Boltzmann transport at a constant relaxation time (r2SCAN's bands fitted to HSE06's, with spin-orbit coupling) run on AgZnInSe3 in Cm, temperature: 900, bands: hse06 finished: S (undoped, T = 900 K) = -332 μV/K